DFT results

formula, case, functional, remark, segregation energy from the same defect in bulk MoSi2 (negative if bound) [eV]
diffusion of the Si self-interstitial along the coincidence interface of tetragonal MoSi2(110) with Ti-terminated TiN(111), "matched at 4:9 surface cells, rotated by 0.1°, TiN strained by 0.9% and 0.6%", RPBE, the same calculation in r2SCAN missed its lab check; an idealized interface, -2.20
diffusion of the Mo self-interstitial along the coincidence interface of tetragonal MoSi2(110) with two sheets of graphene, "matched at 4:13 surface cells, rotated by 13.9°, graphene strained by 2.1% and 1.8%", rev-vdW-DF2, the same calculation in r2SCAN missed its lab check; an idealized interface, -6.58
diffusion of the Si vacancy along the (211) twin boundary in C11b MoSi2, -, DFT (PBEsol), not checked against measurements, -1.28